DFT results

According to ωB97M-V//ωB97X-D3(BJ), gaseous CHF=CF (name: 1,2-difluorovinyl radical) has an AEA of 2.08 eV.
According to PBE0-D3(BJ)//ωB97X-D3(BJ), gaseous Cu(acac)(CNMe) (name: (acetylacetonato)(methyl isocyanide)copper) (remark: not checked against measurements; the ion is at best metastable; a dipole-bound anion wouldn't show in this basis) has an AEA of 0.07 eV.
According to ωB97M-V//ωB97X-D3(BJ), gaseous GeH3(OiPr) (name: isopropoxygermane) (remark: not checked against measurements; the ion is at best metastable) has an AEA of -0.63 eV and a VDE of the anion of 1.24 eV.
At the ωB97M-V//ωB97X-D3(BJ) level, gaseous CrO2(OH) (name: hydroxodioxochromium) (remark: not checked against measurements; the double hybrid and the other functionals disagree) shows an AEA of 2.79 eV.
At the ωB97M-V//ωB97X-D3(BJ) level, gaseous SiF3Br (name: bromotrifluorosilane) (remark: not checked against measurements) shows an AEA of 0.38 eV and a VDE of the anion of 2.70 eV.
According to ωB97M-V//ωB97X-D3(BJ), gaseous SiH3CHSiH3 (remark: not checked against measurements) has an AEA of 1.85 eV.
According to r²SCAN-D4//ωB97X-D3(BJ), gaseous ZnMe(OMe) (name: methoxo(methyl)zinc) (remark: not checked against measurements; the ion is at best metastable) has an AEA of -0.04 eV and a VDE of the anion of 0.77 eV.
At the ωB97M-V//ωB97X-D3(BJ) level, gaseous CH3C(O)CHC(CF2)OH (remark: not checked against measurements) shows an AEA of 2.05 eV.
According to ωB97M-V//ωB97X-D3(BJ), gaseous SiF(NHtBu) (name: (tert-butylamido)fluorosilicon) (remark: not checked against measurements; the ion is at best metastable) has an AEA of -0.35 eV.
According to ωB97M-V//ωB97X-D3(BJ), gaseous CHCN (remark: not checked against measurements) has an AEA of 1.96 eV.
According to r²SCAN-D4//ωB97X-D3(BJ), gaseous MoCp2(OH)2 (name: bis(cyclopentadienyl)dihydroxomolybdenum) (remark: not checked against measurements; a ground state's spin is unsure) has an EA_ad (rearranged anion structure) of 0.71 eV and a VDE of the anion after isomerisation of 1.87 eV.
At the B2GP-PLYP-D3(BJ)//ωB97X-D3(BJ) level, gaseous TeCl3 (name: tellurium trichloride) shows an AEA of 3.75 eV.